With PW91, we obtain for AgIrRu<sub>2</sub> (C2/m, #12) an atomic volume of 14.9 A^3/atom.
With PBEsol, we obtain for HfSiC<sub>2</sub> (P3m1, #156) (remark: doubtful) an electron effective mass of 0.78 m₀.
Calculations on Ni<sub>7</sub>PdSi<sub>4</sub> (P-3m1, #164) (external pressure of 5 GPa) with PBE yield a lattice parameter along the a axis of 3.906 Å, a c lattice constant of 10.15 Å, a D<sub>calc</sub> of 7.792 g cm⁻³ and a mean NN distance of 2.336 Å.
With PBEsol, we obtain for Pb3HgVP4 (P-43m) (at 8 GPa) an atomic volume of 23.8 A^3/atom.
Calculations on SnSiO<sub>4</sub> (P6<sub>3</sub>mc, #186) with r²SCAN yield a calculated E<sub>g</sub> of 3.74 eV.
With PBEsol+D3(BJ), we obtain for AlIn<sub>4</sub>P<sub>5</sub> (Cm, #8) ([010] axis strained uniaxially by -2.25%) a directionally averaged hole effective mass (harmonic mean) of 0.192 m₀.
With PBE+SOC, we obtain for WRuCN (P3m1, #156) a density of electronic states g(E) within roughly 0.2 eV on either side of the Fermi level of 0.493 states/eV per atom.
Calculations on WRuO<sub>5</sub> (Pmma, #51) with PET-OMat-S (machine-learned potential) yield a Hill-averaged shear modulus G<sub>H</sub> of 109.3 GPa, a modulus of elasticity (Hill average) of 283.3 GPa, a polycrystalline Poisson's ratio ν (Hill average) of 0.296, a polycrystalline P-wave velocity of 7.182 km s⁻¹, a polycrystalline transverse sound velocity of 3.863 km s⁻¹ and a Θ<sub>D</sub> (elastic) of 563.7 K.
With PBE, we obtain for AgSb<sub>3</sub> (Pm-3m, #221) (cell parameters taken from AgBi<sub>3</sub>) (remark: doubtful) a mean carrier speed at the Fermi energy of 5.724 10⁵ m/s.
With PBEsol, we obtain for orthorhombic barium orthosilicate (ε<sub>biax</sub> = +0.75% in the (010) plane) an E<sub>strain</sub> of 0.662 meV per atom and a mean in-plane stress σ<sub>∥</sub> (positive = tensile) of 1.093 GPa.
Calculations on CdZnSSe (P3m1) (+1.2% uniaxial strain along [0001]) with Stillinger-Weber (force field) (remark: without LO-TO splitting) yield an ω<sub>max</sub>(Γ) of 423 1/cm.
With PBEsol, we obtain for B2 TiRu (Pm-3m) (remark: without LO-TO splitting) an ω<sub>max</sub>(Γ) of 231 1/cm.
Calculations on GeNbCSn (Pmm2, #25) (external pressure of 4.5 GPa) with rev-vdW-DF2 yield a density of electronic states g(E) within roughly 0.2 eV on either side of the Fermi level of 0.550 states/eV per atom and a mean carrier speed at the Fermi energy of 4.249 10⁵ m/s.
With PBEsol, we obtain for barium aluminum tantalate (P4/mmm, #123) (ε<sub>biax</sub> = +2% in the (100) plane) a calculated direct band gap of 1.408 eV.
With TPSS, we obtain for Ag2NiSn (Pmmn) a density of electronic states g(E) within roughly 0.2 eV on either side of the Fermi level of 0.398 states/eV per atom.
With r²SCAN, we obtain for Na2AgCoO3 (P-1) a maximum spin magnetic moment on a single atom of 2.890 μ_B.
With PBEsol, we obtain for AgCo<sub>3</sub> (Pmmm, #47) (ε<sub>biax</sub> = +3% in the (001) plane) a density of electronic states g(E) within roughly 0.2 eV on either side of the Fermi level of 1.086 states/eV per atom, a mean carrier speed at the Fermi energy of 2.845 10⁵ m/s, an electron spin polarization in an energy window around E<sub>F</sub> of -72.02 %, a maximum spin magnetic moment on a single atom of 1.728 μ_B and a mean in-plane stress σ<sub>∥</sub> (positive = tensile) of 8.384 GPa.
With revPBE, we obtain for NbTi3O8 (C2/m) (+2.4% uniaxial strain along [100], other dimensions held) (remark: doubtful: the run may have ended in a false, metastable or unconverged electronic or spin state) a net spin moment of 0.02 μ_B/atom.
With PBEsol, we obtain for Ti<sub>3</sub>ZrSi<sub>8</sub> (C222, #21) (uniaxial ε_[100] = +2%, ε<sub>⊥</sub> = 0) a density of electronic states g(E) within roughly 0.4 eV on either side of the Fermi level of 0.351 states/eV per atom, an E<sub>strain</sub> of 5.163 meV per atom and a uniaxial tensile stress (negative in compression) of 5.985 GPa.
Calculations on Th<sub>2</sub>SbPTe<sub>2</sub> (P-4m2, #115) with SevenNet-0 (machine-learned potential) (remark: without LO-TO splitting) yield an ω<sub>max</sub>(Γ) of 211 1/cm.
Calculations on W<sub>3</sub>Ti<sub>2</sub>NbN<sub>6</sub> (P3m1, #156) (external pressure of 2.5 GPa) with r²SCAN yield an atomic volume of 10.0 A^3/atom.
Calculations on chalcopyrite magnesium silicon phosphide with PBEsol (remark: without LO-TO splitting) yield an ω<sub>max</sub>(Γ) of 480 1/cm.
With PBE, we obtain for Ga<sub>4</sub>InAs<sub>5</sub> (R3m, #160) ([1-100] axis strained uniaxially by -0.8%) an average lateral strain of 0.189 %.
With r²SCAN, we obtain for monoclinic hafnium oxide ([010] axis strained uniaxially by +1.6%) a directionally averaged hole effective mass (harmonic mean) of 2.728 m₀.